Simulation summary

delafossite CuAlO2 in R-3m by an optimally tuned hybrid (PBE-based) => SR exact-exchange weight from optimal tuning 26.0 %, spread of the Wannier function used for tuning 0.91 Å²